Simulation summary

Task: estimate the r2SCAN+rVV10 result for the reaction Ru(EtCp)2 → Ru(EtCp)* + EtCp* (Ru(EtCp)2 = bis(ethylcyclopentadienyl)ruthenium) on Co(0001)-(1×1)-H with H in fcc sites (0.84 nm² supercell) (remark: an unconfirmed saddle).
Answer: Bader charge of the reacting Co atom at the transition state 0.29 e and Bader charge of the reacting Ru atom at the transition state 0.66 e

Task: estimate the r2SCAN+rVV10 result for the reaction Ru(EtCp)2 → C14H17Ru* + H* (by C-H scission, and then H2O leaves to the gas; Ru(EtCp)2 = bis(ethylcyclopentadienyl)ruthenium) at a full inhibitor layer of 3-hexyne (bound by hexyne + H* → C6H11*; 2.8 per nm²), less one molecule per cell, on wurtzite-structure (B4) CoO(0001) with 5.7 bridging OH per nm², standing in for the native oxide of cobalt (1.40 nm² supercell).
Answer: Bader charge of the reacting Co atom at the transition state 1.21 e, Bader charge of the reacting O atom at the transition state -1.24 e, Bader charge of the reacting C atom at the transition state -0.47 e and Bader charge of the reacting H atom at the transition state 0.53 e